Q: What does rev-vdW-DF2 give for the reaction Ru(dmbd)* → Ru* + dmbd* on Al/Ru-terminated RuAl(110) (dmbd: 2,3-dimethylbutadiene) (remark: this method puts whole depositions too far uphill)?
A: The reaction energy (each species adsorbed separately) is 0.17 eV.